Calculated properties

NaLuPd6O8 in Pm-3, r2SCAN lattice parameters and atomic positions by r2SCAN + spin-orbit coupling + Boltzmann transport with a constant relaxation time (remark: the same calculation in r2SCAN missed its lab check on Hall coefficients for a constant mean free path; it has a gap, or nearly one, in some functional, so may be no metal) → ordinary weak-field Hall coefficient at 295 K (negative if electron-like) 6.73 ×10⁻¹⁰ m³/C
wurtzite-type GaN containing Si at 12.5% of cation sites and charge-balancing cation vacancies at 4.17% of cation sites, zero stress, single Ga40Si6N48 SQS, monodomain state by PBEsol (remark: the same calculation in r2SCAN+rVV10 missed its lab check) → piezoelectric constant d33 2.9 pm/V, piezoelectric constant d31 -1.4 pm/V, piezoelectric constant d15 -3.3 pm/V, piezoelectric constant d33,f of a clamped film (along c) 2.22 pm/V
bare Si(100), with buckled dimers (p(2×2)) versus amorphous Si3N4 with 4.3 NH2 and 4.3 NH per nm², initial uptake of SiH3Cl with no inhibitor, partial pressure of the precursor: 10 Pa by transition-state theory on optB88-vdW//r2SCAN+rVV10 (no better than guessing on published processes) (remark: r2SCAN+rVV10 missed its lab check on sticking probabilities; first steps on ideal surfaces, not a film's selectivity; one patch of a glass that a learned potential made; the slab has a lower form; this approach missed its lab check on selectivity) → log10 of the uptake rate on bare Si over that on Si3N4 (400 °C) 1.4, log10 of the uptake rate on bare Si over that on Si3N4 (500 °C) 1.2, log10 of the uptake rate on bare Si over that on Si3N4 (600 °C) 0.4
α-cristobalite SiO2(101) with 4.9 single silanols per nm², Hf atom (in HHfI2O; bonded to O and 2 I, and to 2 O of the surface) of the adsorbed product of the step O-HfI3* + H2O → O-HfI2(OH)* + HI (earlier: HfI4 binds at O-H and loses I as HI), coverage 0.61 per nm² by PBEsol ΔSCF on r2SCAN+rVV10 geometries (remark: its lab check passed, but had no case like this; its calibration, in a metal, may not carry over; the product may have lower forms; less sure for a transition metal in a compound) → core-level Hf 4f7/2 binding energy (from the vacuum level of the adsorbate-free surface, calibrated to one measured line) 22.55 eV
cubic zinc-blende AlN with 33.3% of the cations substituted by Dy, fully relaxed, single Al32Dy16N48 SQS by r2SCAN+rVV10 (remark: not checked against measurements) → energy relative to the wurtzite phase 91.7 meV per formula unit
monoclinic HfO2, P dopant on an O site, lowest formation energy configuration for each q by r2SCAN (remark: not checked against measurements) → relaxation volume (charge +1, Fermi level at the valence band top) 7.1 Å³, relaxation volume (charge +1, Fermi level at the conduction band bottom) 7.9 Å³, slope of the formation energy with tensile biaxial strain in the (001) plane (charge +1, Fermi level at the valence band top) -256 meV/%, slope of the formation energy with tensile strain under uniaxial stress along [100] (charge +1, Fermi level at the valence band top) -45 meV/%
non-crystalline In-Zn oxide of metal composition In:Zn = 1:3, In atom (bonded to 6 O; to 5 O without the defect; 3.85 Å from the defect) at an O vacancy holding one H (charge +1; as H on metal; the missing O was bonded to 1 In and 3 Zn; nearest metals Zn at 1.9 Å, Zn at 2.0 Å, In at 2.3 Å, Zn at 2.4 Å and Zn at 3.1 Å) by r2SCAN (remark: not checked against measurements; a learned potential made the glass; without the cell's charged background, about 0.2 eV higher per unit of positive charge; with the core hole its sign may differ) → initial-state In 1s binding-energy shift (relative to its element's mean in the defect-free film) 0.19 eV, initial-state In 1s binding-energy shift (relative to the same atom without the defect) -0.03 eV
B replacing Si at the (101) twin boundary in NiSi with the MnP structure, 1 solute atom per 1.01 nm² by RPBE (remark: not checked against measurements) → segregation energy from a substitutional site in bulk NiSi (negative if bound) (most stable site) -0.17 eV
Mn solute atom in the Σ9 (221)/[1-10] symmetric tilt GB of face-centred cubic Ir, one Ir atom replaced by solute per 0.89 nm² of GB, 2.4 Å from the boundary plane by r2SCAN (remark: this method missed its lab check) → segregation energy from a substitutional site in bulk Ir (negative if bound) 0.05 eV
cobalt–thallium neutral-atom pair in isolation, lowest potential curve found, separated-atom asymptote set to zero by scalar-relativistic LDA (remark: not checked against measurements) → interaction energy (0.35 Å apart) 7752.5 eV, interaction energy (0.4 Å apart) 5282.7 eV, interaction energy (0.45 Å apart) 3727.5 eV, interaction energy (0.5 Å apart) 2690.7 eV, interaction energy (0.6 Å apart) 1432.2 eV, interaction energy (0.7 Å apart) 791.7 eV
amorphous 1:4:1 indium-gallium-zinc oxide, O atom (bonded to 2 Ga and 1 Zn; 3.20 Å from the defect) at an O vacancy holding two H (charge +2; as one H on metal and a hydroxyl; the missing O was bonded to 3 Ga; nearest metals Ga at 1.8 Å, Ga at 2.4 Å, Ga at 2.8 Å, Ga at 2.9 Å and Ga at 3.1 Å) by LAK on r2SCAN geometries (remark: such values missed their lab check; a learned potential made the glass) → quadrupole coupling C_Q of ¹⁷O 4.61 MHz
gaseous Nb(NMe2), name: (dimethylamido)niobium by binary-encounter-Bethe (BEB) theory on Hartree-Fock orbitals with an ωB97M-V threshold (remark: not checked against measurements; Hartree-Fock's electronic state may differ from DFT's) → total electron-impact ionization cross section at 8 eV 0.702 Å², total electron-impact ionization cross section at 10 eV 1.86 Å², total electron-impact ionization cross section at 12 eV 3.10 Å², total electron-impact ionization cross section at 15 eV 4.84 Å², total electron-impact ionization cross section at 20 eV 7.69 Å², total electron-impact ionization cross section at 30 eV 11.3 Å²
Ga2O3 with an amorphous structure, O atom (neighbours Ga at 1.87 Å (which has 4 O), Ga at 1.89 Å (4 O), Ga at 2.14 Å (5 O); 2.82 Å from the defect) at an O vacancy (charge +1; the missing O was bonded to 3 Ga; nearest metals Ga at 1.7 Å, Ga at 2.0 Å, Ga at 2.3 Å, Ga at 3.1 Å and Ga at 3.6 Å) by r2SCAN (remark: a learned potential made the glass; this form is never the stable one in HSE06) → net s spin on the atom (in its PAW sphere) 0.008 electrons, net p spin on the atom (in its PAW sphere) 0.055 electrons
HfZrO4 in P-1, W dopant on a Hf site, atomically ordered alloy by DD-RSH-CAM → emission width at 300 K (hole capture at charge +1) 0.69 eV
adsorbate-free β-Si3N4(0001) surface, band of the rock of CH3 bonded to C (mixed with the rock of CH3 bonded to N; rock of CH2 bonded to C and N; the 2nd highest in wavenumber of 4 such; 3 modes per cell) at the reacting site after the step Hf(NEtMe)4 → Hf(NEtMe)3* + NEtMe*, in-plane cell area of 1.5 nm² by rev-vdW-DF2 (remark: not checked against measurements; the product may have lower forms) → infrared intensity (per cell, field normal to the surface) 1.8 km/mol
CH2C(C)CHC(ads) → CH2CCHC(ads) + C(ads) on Ru(0001) by optB88-vdW//rev-vdW-DF2 (remark: the same calculation in rev-vdW-DF2 missed its lab check) → activation barrier from the adsorbed reactant 1.52 eV